Calculated properties

According to PBEsol, Pca2₁ HfO2 with 6.25% Mg on cation sites, compensated by vacancies on 3.12% of O sites (coherently strained (111) film, -2% biaxial, disorder represented by one Hf30Mg2O62 quasirandom cell, single ferroelectric domain, 1-axis long, 3-axis parallel to the fluorite-referenced polarization) (remark: not checked against measurements) has a piezoelectric constant e33 of -1.19 C/m², a piezoelectric constant e31 of -0.65 C/m², a piezoelectric constant e32 of -1.15 C/m², a piezoelectric constant e15 of -0.01 C/m² and a piezoelectric constant e24 of 0.71 C/m².

At the r²SCAN ΔSCF on r²SCAN+rVV10 geometries level, an F atom (bonded to 2 Cu of the surface; F-surface Cu 2.01 Å) of reacted SF6 (split into F3S (with no bond to the surface) and 3 × F (on Cu)) on uncovered (100) face of copper (surface concentration Γ = 0.99 nm⁻²) (remark: its lab check passed, but had no case like this; other products may be lower) shows a core-level F 1s binding energy (from the Fermi level, calibrated to one measured line) of 683.03 eV.

At the r2SCAN level, Ga_Al point defect close to the interface of amorphous Al2O3 on amorphous InGa3Zn2O8 (0.8 Å into the amorphous Al2O3 from interface 1, at a site bonded to 6 O, Fermi level at the VBM of amorphous InGa3Zn2O8, against α-Ga and fcc Al) (remark: one site in one model; not checked against measurements) shows a formation energy (charge 0) of 3.05 eV.

At the r²SCAN+rVV10 + harmonic transition-state theory on rescaled r²SCAN geometries and vibrations level, bromine diffusing interstitially in Ru2Al3 (I4/mmm) (in the (001) plane, along the fastest axis) (remark: not checked against measurements; the small cell strains the interstitial, raising its energy; the small cell strains the saddle, raising its energy; most of the impurity would be trapped at vacancies, so a measured diffusivity would be lower; reaching this path from the most stable site may cost more) shows a log10 of the diffusivity in m²/s (100 °C) of -35.6, a log10 of the diffusivity in m²/s (400 °C) of -22.4, a log10 of the diffusivity in m²/s (800 °C) of -16.4, an activation energy of diffusion (Arrhenius slope at 400 °C) of 2.18 eV and a log10 of the diffusion prefactor D0 in m²/s (400 °C) of -6.1.

According to LAK with a full core hole on r²SCAN geometries, an O atom (neighbours Ga at 1.92 Å (which has 4 O), Ga at 1.97 Å (5 O), Ga at 1.98 Å (4 O), In at 2.43 Å (6 O)) in In-Ga-Zn oxide (amorphous, 2:3:1 metal atomic ratio) (pristine, quenched model 6, 1 eV broadening, energies calibrated against the measured ZnO peak) (remark: not checked against measurements; a learned potential made the glass) has a peak cross-section of the O K-edge absorption (1st of 2 peaks) of 1.43 Mb and a peak cross-section of the O K-edge absorption (2nd of 2 peaks) of 0.90 Mb.

According to transition-state theory on r²SCAN+rVV10, N_1/α-Al2O3(0001) (adatom on the bare support) (remark: this method missed its lab check on barriers; the search for paths was incomplete; assumes that the spin changes freely along the path; the prefactor is assumed, and may be tenfold off) has a rate per path of hopping in the easiest direction (25 °C) of 0.0090 s⁻¹, a rate per path of hopping in the easiest direction (100 °C) of 11 s⁻¹, a rate per path of hopping in the easiest direction (250 °C) of 38000 s⁻¹ and a rate per path of hopping in the easiest direction (400 °C) of 3.7e+06 s⁻¹.

At the HSE06 ΔSCF on r²SCAN+rVV10 geometries level, a C atom (in C4H13N2Si; bonded to 3 H and N; one of 4 alike) of the adsorbed product of the step Ge-H* + SiH(NMe2)3 → Ge-SiH(NMe2)2* + HNMe2 on Ge(100)-(2×1), with one H on each dimer atom (coverage 0.78 per nm²) (remark: its lab check passed, but had no case like this; the product may have lower forms) shows a core-level C 1s binding energy (from the vacuum level of the adsorbate-free surface, calibrated to one measured line) of 290.00 eV.

According to HSE06, a substitutional hydrogen impurity at the nitrogen site (HN) in β-trisilicon tetranitride (P63/m) (N site at 2c on the 3-fold axis, defect charge -2, H off-site, resembling an interstitial adjacent to a vacancy) (remark: rough, as an atom is too loosely held to be harmonic) has an on-site force constant of H (softest direction) of 2.5 eV/Å², an on-site force constant of H (intermediate direction) of 6.0 eV/Å² and an on-site force constant of H (stiffest direction) of 12.6 eV/Å².

According to PBEsol ΔSCF on r²SCAN+rVV10 geometries, a Cl atom (bonded to Zn of the surface; accepting 2 H bonds from O) of reacted SiMe3Cl (split into C3H10OSi (with OH from the slab, with no bond to the surface) and Cl (on Zn)) on hydroxylated wurtzite ZnO(10-10), with 3.0 terminal OH, 3.0 bridging OH and 3.0 H2O per nm² of surface (surface concentration Γ = 0.75 nm⁻²) (remark: its lab check passed, but had no case like this; other products may be lower) has a core-level Cl 2p3/2 binding energy (from the vacuum level of the adsorbate-free surface, calibrated to one measured line) of 203.38 eV.

At the HSE06//r²SCAN+rVV10 level, pristine hexagonal-phase La2O3(0001) slab after HBr adsorption at 11.6 per nm² (in-plane supercell area: 1.20 nm2) (remark: a rebuilt layer, which a real surface needn't reach) shows a highest occupied level of the slab's upper half (relative to vacuum) of -7.57 eV and a lowest unoccupied level of the slab's upper half (relative to vacuum) of -2.99 eV.

According to harmonic transition-state theory on r²SCAN+rVV10//rev-vdW-DF2, the reaction Rh(cod)(Cp)* + O* → Rh(cyclo[CCH2CH2CHCHCH2CH2CH])(Cp)* + OH* on Rh(211) precovered with 7.9 O per nm² (1.78 nm² cell, cod: 1,5-cyclooctadiene) (remark: the same calculation in rev-vdW-DF2 missed its lab check on clean surfaces' barriers; the surface itself rearranges; the layer rearranges into a higher form than its reference, and a lower one may exist; an adsorbate's ring lies on the surface, and has nearly left its metal; the barrier may be too high, as the path starts above the reactants' lowest state; the slab's lower magnetic state isn't used; may be too fast, as any rise to the separated fragments isn't counted) has a log10 of the forward rate constant in s⁻¹ (200 °C, per site at unit coverages) of -2.9, a log10 of the forward rate constant in s⁻¹ (300 °C, per site at unit coverages) of 0.0 and a log10 of the forward rate constant in s⁻¹ (400 °C, per site at unit coverages) of 2.1.

According to harmonic transition-state theory on rev-vdW-DF2, the reaction Al(CH3)2(Cp)* → Al(CH3)2* + (Cp)* on Al-terminated NiAl(100) (remark: this method missed its lab check on barriers; an adsorbate's ring lies on the surface, and has nearly left its metal; no saddle was found on the path) has a log10 of the forward rate constant in s⁻¹ (200 °C) of 12.4, a log10 of the forward rate constant in s⁻¹ (300 °C) of 12.9 and a log10 of the forward rate constant in s⁻¹ (400 °C) of 13.1.